Simulation summary

At the r²SCAN+rVV10 level, iPrOH adsorbed on bare β-Si3N4(0001) (non-dissociative adsorption, θ = 0.67 nm⁻²) (remark: the surface is metastable, as it has a lower form; at best metastable, as a reacted form is lower in r2SCAN+rVV10) shows a shortest bond from adsorbate H to surface Si of 1.90 Å, a smallest H-acceptor separation among adsorbate-donated O-H···N hydrogen bonds of 1.90 Å, a largest change in d(C–H) from the free to the adsorbed molecule of 0.038 Å, a largest change in d(C–O) from the free to the adsorbed molecule of -0.021 Å and a maximum change in C–C bond length upon adsorption of 0.020 Å.